First-principles data

the gas-phase dissociative ionization e⁻ + TaCl3(OiPr)2 → TaCl3(OiPr) + OiPr⁺ (rearranged) + 2 e⁻ / ωB97M-V//ωB97X-D3(BJ) (remark: not checked against measurements) / thermodynamic threshold (T = 0 K) 9.84 eV